DFT results

According to r²SCAN+rVV10, tetragonal Nb<sub>5</sub>Si<sub>3</sub>(101) deposited on trigonal AlPO<sub>4</sub>(10-10) has a minimum interfacial distance of 2.06 angstrom.

At the r²SCAN level, Rh<sub>7</sub>Ir (space group Fm-3m) shows a W<sub>ad</sub> on α-Al2O3(0001) (r2SCAN) of 1.51 J/m^2 and a wetting ratio on sapphire(0001) (r2SCAN) of 0.33.